Calculations on a C atom (in a molecule with no bond to the surface; bonded to 3 H and O) of intact adsorbed Hf(MeCp)2Me(OMe) on (0001) face of beta-Si$_3$N$_4$ bearing 6.0 NH$_2$ and 6.0 NH species per square nanometre (at a coverage of 0.67/nm²) with r2SCAN ΔSCF on r2SCAN+rVV10 geometries (remark: its lab check passed, but had no case like this) yield a BE(C 1s) relative to E$_{vac}$ of the surface prior to adsorption (single-line experimental calibration) of 290.40 eV.
Calculations on the point defect C$_{O}$ in monoclinic Ga$_2$O$_3$ (threefold-coordinated O site with two tetrahedral Ga neighbors, charge state -1, 1 unpaired electron) with HSE yield a C-Ga bond length (2 nearest Ga atoms) of 1.87 Å, a harmonic carbon–gallium stretch constant for the 2 closest gallium atoms of 17.2 eV/Å², a 3rd shortest C–Ga interatomic distance of 1.90 Å and a C–Ga stretching force constant for the 3rd nearest Ga atom of 15.2 eV/Å².